First-principles data

crystal	space group	system	functional	minimum O–Ge interatomic distance in charge state +2 [angstrom]	minimum O–Ge interatomic distance in charge state -2 [angstrom]
cristobalite-like germanium diselenide	I-42d	O_i	hybrid DFT (HSE06)	1.79	1.82